A Cl atom (bonded to Ga of the surface; accepting 2 H bonds from O) of reacted SiCl4 (split into Cl3Si (on O) and Cl (on Ga)) on amorphous InGaZnO4 with 6.9 OH per nm² (coverage 0.86 per nm²) was studied in HSE06 ΔSCF on r2SCAN+rVV10 geometries (remark: not checked against measurements; one small patch, and a learned potential made the glass; the surface is metastable, as it has a lower form; other products may be lower), where its Cl 2p3/2 XPS chemical shift referenced to the Cl atom bonded to Si in the free SiCl₄ molecule equals -3.68 eV.

Within rev-vdW-DF2//r2SCAN+rVV10, the reaction [C7H17NO2Si]H* + MoCl5 → [C7H17NO2Si]MoCl4* + HCl at a full inhibitor layer of (3-aminopropyl)triethoxysilane (bound by APTES + H* → SiC7H18NO2* + C2H6O; 1.4 per nm²), less one molecule per cell, on a-SiO₂ (4.1 OH/nm²) (1.45 nm² cell) (remark: not checked against measurements; an unconfirmed saddle; one patch of a glass that a learned potential made; the slab has a lower form) is found to have an apparent activation energy relative to the separated reactants of 0.19 eV and an Ea from the adsorbed state of 1.45 eV.